Simulation summary

At the HSE06 level, cubic ErAuCu4 (space group F-43m, No. 216) (-1.2% biaxial strain parallel to (001)) shows a density of states within about 0.2 eV of the Fermi energy of 0.401 states/eV per atom, a spin polarization around the Fermi energy of -17.30 % and a maximum local spin moment of 3.066 Bohr magnetons.
According to rev-vdW-DF2, Ge3SSe5 (space group P3m1) (remark: doubtful: it includes the strain energy of another functional's geometry) has a formation energy from the elements of -0.15 eV atom⁻¹.